According to DFT (PBEsol), Cr_Lu in M'-TaLuO4 (1 in 4) has a lattice parameter along the a axis of 4.884 Å, a b-axis length of 5.658 Å, a c-axis length of 5.157 Å, an average distance from the impurity site to the 8 nearest atoms of 2.312 Å and an atomic volume change ΔΩ/Ω0 of 1.067 %.

According to r2SCAN meta-GGA, the barium copper silicide BaCuSi in #187 has a lattice parameter along the a axis of 4.154 Å, a c-axis length of 5.043 Å, a ρ of 5.044 g/cm3, a mean nearest-neighbour (NN) spacing of 2.759 Å and a minimum atomic pair distance r_min of 2.399 Å.

At the r2SCAN meta-GGA level, Cd_Nb in beta-Nb2C in #162 (1 in 18) shows a lattice parameter along the a axis of 5.440 Å, a c-axis length of 4.964 Å, an average distance from the impurity site to the 3 nearest atoms of 2.359 Å and an atomic volume change ΔΩ/Ω0 of 0.746 %.

According to DFT (PBEsol), Hf_Th in thorium iron hydride Th2Fe17H3 in #166 (1 in 4) has a lattice parameter along the a axis of 8.310 Å, a c-axis length of 12.00 Å, an average distance from the impurity site to the 3 nearest atoms of 2.291 Å and an atomic volume change ΔΩ/Ω0 of -3.522 %.

According to DFT (PBEsol), a slab cut parallel to the (110) plane of calcium zinc germanide Ca5Zn4Ge (about 10 Å thick (on the ordered crystal's own axes)) has a lattice parameter along the a axis of 5.058 Å, a b-axis length of 18.23 Å, a mean nearest-neighbour (NN) spacing of 2.984 Å and a thickness between the outermost atoms of 8.057 Å.

According to r2SCAN meta-GGA, Ge_Al (site 1 of 3) in gallium aluminum antimonide GaAl3Sb4 in #121 (1 in 12) has a lattice parameter along the a axis of 6.187 Å, a c-axis length of 24.65 Å, an average distance from the impurity site to the 4 nearest atoms of 2.735 Å and an atomic volume change ΔΩ/Ω0 of 0.544 %.

According to r2SCAN meta-GGA, Sb_S (next to 1 Cr, 2 Ga and 1 Mg) in magnesium chromium gallium sulfide MgCrGaS4 in #74 (1 in 16) has a lattice parameter along the a axis of 7.214 Å, a b-axis length of 7.256 Å, a c-axis length of 10.52 Å, an average distance from the impurity site to the 4 nearest atoms of 2.689 Å and an atomic volume change ΔΩ/Ω0 of 2.579 %.

According to r2SCAN meta-GGA, In3Zn2Ga10P15 in P1 (close pair) has a lattice parameter along the a axis of 8.706 Å, a b-axis length of 8.792 Å, a c-axis length of 10.34 Å and a closest separation of the Zn atom pair of 3.825 Å.

According to r2SCAN meta-GGA, P_Se (site 1 of 4) in a sheet of ZrHfS2Se2 (1 in 12) has a lattice parameter along the a axis of 3.719 Å, a b-axis length of 12.86 Å, a thickness between the outermost atoms of 3.246 Å, an average distance from the impurity site to the 3 nearest atoms of 2.546 Å and a relative variation of the area per atom of -0.819 %.

At the r2SCAN meta-GGA level, the niobium molybdenum aluminum carbide NbMoAlC in #186 shows a lattice parameter along the a axis of 3.067 Å and a c-axis length of 13.63 Å.

According to DFT (PBEsol), LaMn2B2 in Fmmm has a lattice parameter along the a axis of 5.201 Å, a b-axis length of 5.202 Å, a c-axis length of 10.23 Å, a ρ of 6.492 g/cm3, a mean nearest-neighbour (NN) spacing of 2.245 Å and a mean Mn–neighbor distance (4 nearest neighbors) of 2.031 Å.

According to DFT (PBEsol), Mo_Hf in intermetallic Hf3Pd4 in #148 (1 in 12) has a lattice parameter along the a axis of 12.43 Å, a c-axis length of 5.494 Å, an average distance from the impurity site to the 10 nearest atoms of 2.827 Å and an atomic volume change ΔΩ/Ω0 of -1.223 %.

According to r2SCAN+rVV10, V substituting for Sb (3-fold site) in stibnite Sb2S3 in Pnma (12.5% V) has a lattice parameter along the a axis of 11.79 Å, a b-axis length of 3.793 Å, a c-axis length of 10.75 Å, an average distance from the impurity site to the 3 nearest atoms of 2.446 Å and an atomic volume change ΔΩ/Ω0 of -2.637 %.

At the r2SCAN meta-GGA level, Ba substituting for Cs in CsAgAu2Se2 in C2/m (1 in 6) shows a lattice parameter along the a axis of 10.03 Å, a b-axis length of 6.287 Å, a c-axis length of 5.949 Å, an average distance from the impurity site to the 18 nearest atoms of 3.927 Å and an atomic volume change ΔΩ/Ω0 of -3.413 %.

At the r2SCAN meta-GGA level, La6PSb5 in C2/m shows a lattice parameter along the a axis of 7.944 Å, a b-axis length of 13.75 Å, a c-axis length of 7.936 Å, a ρ of 5.988 g/cm3, a mean nearest-neighbour (NN) spacing of 3.176 Å and a β angle of the conventional unit cell of 109.5 degrees.

At the HSE06+D3 level, BiLaO2Br2 in #99 shows a lattice parameter along the a axis of 4.003 Å, a c-axis length of 7.975 Å, a ρ of 7.013 g/cm3, a mean nearest-neighbour (NN) spacing of 2.631 Å and a mean Br–neighbor distance (17 nearest neighbors) of 3.614 Å.

At the HSE06 hybrid DFT level, Ba_Ca in cotunnite-type CaF2 (25% Ba) shows a lattice parameter along the a axis of 6.219 Å, a b-axis length of 3.760 Å, a c-axis length of 7.266 Å, an average distance from the impurity site to the 7 nearest atoms of 2.607 Å and an atomic volume change ΔΩ/Ω0 of 12.60 %.

At the r2SCAN+D3(BJ) level, WVS4 in Cm shows a lattice parameter along the a axis of 12.09 Å, a b-axis length of 3.170 Å, a c-axis length of 5.503 Å, a ρ of 5.784 g/cm3, a mean nearest-neighbour (NN) spacing of 2.357 Å and a β angle of the conventional unit cell of 98.75 degrees.

According to r2SCAN meta-GGA, intermetallic Pd5Cd in #123 has a lattice parameter along the a axis of 2.870 Å, a c-axis length of 11.39 Å, a ρ of 11.40 g/cm3, a mean nearest-neighbour (NN) spacing of 2.765 Å and a mean Cd–neighbor distance (12 nearest neighbors) of 2.841 Å.

At the r2SCAN meta-GGA level, F_O in rutile-type ZrO2 (6.25% F) shows a lattice parameter along the a axis of 4.894 Å, a c-axis length of 3.265 Å, an average distance from the impurity site to the 3 nearest atoms of 2.286 Å and an atomic volume change ΔΩ/Ω0 of 1.142 %.

According to DFT (PBEsol), Au_Mg in intermetallic MgSn2 in #189 (1 in 12) has a lattice parameter along the a axis of 5.799 Å, an average distance from the impurity site to the 12 nearest atoms of 3.215 Å and an atomic volume change ΔΩ/Ω0 of -0.338 %.

According to r2SCAN meta-GGA, Bi_Se (site 2 of 3) in SnPSe3 in #14 (1 in 24) has a lattice parameter along the a axis of 7.146 Å, a b-axis length of 7.839 Å, a c-axis length of 12.16 Å, a ⟨dNN⟩ at the dopant site of 2.681 Å and an atomic volume change ΔΩ/Ω0 of 0.185 %.

At the r2SCAN meta-GGA level, Al_Sn in hexagonal SnTi3 (1 in 6) shows a lattice parameter along the a axis of 5.867 Å, a c-axis length of 4.733 Å, an average distance from the impurity site to the 12 nearest atoms of 2.874 Å and an atomic volume change ΔΩ/Ω0 of -1.087 %.

At the r2SCAN meta-GGA level, S_Br in AuCuRb2Cl2Br4 in #139 (1 in 12) shows a lattice parameter along the a axis of 7.473 Å, a c-axis length of 10.71 Å, an average distance from the impurity site to the 2 nearest atoms of 2.302 Å and an atomic volume change ΔΩ/Ω0 of -0.615 %.